{"compound": "(0001) face of ruthenium with 25% of its hcp hollows filled by oxygen in a 2×2 superstructure", "system": "surface Ru atom (bonded to H, O and 9 Ru, and to Si of the adsorbate; 1.0 Å below the adsorbate-free surface's top heavy atom; one of 2 alike) beside reacted SiH3(NMe2) (split into C2H7NSi (on Ru) and 2 × H (on Ru)), 0.99 nm⁻² coverage", "method": "RPBE ΔSCF on r2SCAN+rVV10 geometries", "remark": "its lab check passed, but had no case like this; other products may be lower", "Ru 3d5/2 core-level binding energy relative to EF (calibrated against one experimental peak) [eV]": 279.96, "ΔEB(Ru 3d5/2) relative to the substrate line [eV]": -0.04}